Q: What does r2SCAN+rVV10 give for Hf2MoO6 in P-1?
A: The cell volume per atom is 11.0 Å^3/atom.

Q: What does r2SCAN+rVV10 give for the Ga1 P1 Zr4 (332) surface in No. 124?
A: The work function is 4.01 eV.

Task: estimate the DFT-r2SCAN result for Ca2 Rh2 Sb1 in No. 15.
Answer: cell volume per atom 21.9 Å^3/atom

Q: What does DFT-r2SCAN give for shimazakiite-4O (calcium pyroborate)?
A: The volumetric mass density is 2.79 g cm⁻³, the decomposition energy ΔE_d (compound minus competing phases) is -2 meV per atom and the E_coh per atom is 6.48 eV atom⁻¹.
Measurements on Ca2B2O5 (P21/c) find a density of 2.85 g/cm³.

Q: What does DFT-r2SCAN give for C3 Ce2 Mo2 in No. 12?
A: The incompressibility is 146 GPa.

Task: estimate the DFT-r2SCAN result for BaTaO3 in Pm-3m.
Answer: crystal elongation from the Wulff construction 1, equilibrium morphology flatness 1, surface energy weighted by Wulff facet area fractions 1.277 J/m², formation energy ΔE_f for a 5 nm crystallite -3.009 eV atom⁻¹ and sphericity of the Wulff shape 0.98

Task: estimate the DFT-r2SCAN result for Al1 Au1 Lu1 in No. 189.
Answer: heat of formation -0.84 eV atom⁻¹

Task: estimate the r2SCAN+rVV10 result for the Sn3 Te1 (100) surface in No. 123.
Answer: work function 3.90 eV